First-principles data

Compound, Case, Method, Remark, "Arrhenius activation energy E_a with the adsorbed state as initial state, T = 250 °C [eV]", "log₁₀ of the Arrhenius prefactor for the surface reaction starting from the adsorbed state, in s⁻¹, at 250 °C", Decadic logarithm of the rate coefficient in s⁻¹ for reaction out of the adsorbed state at 250 °C, log10(k_rev/s⁻¹) at 250 °C, log10 of the reaction probability at 250 °C
bare Ru(0001), "reaction HfCp(NMe2)3 → C11H22HfN3* + H* (by C-H scission; HfCp(NMe2)3 = (cyclopentadienyl)tris(dimethylamido)hafnium) at a full inhibitor layer of butyl(dimethylamino)dimethylsilane (bound by SiMe2(nBu)(NMe2) → SiC8H20N* + ½ H2; 1.9 per nm²), less one molecule per cell,, 1.57 nm² cell, gas at 10 Pa", transition-state theory on r2SCAN+rVV10, "not checked against measurements; an unconfirmed saddle; the inhibitors move aside, over an unknown barrier; with estimated vibrations", 0.50, 13.1, 8.3, 5.1, 0.0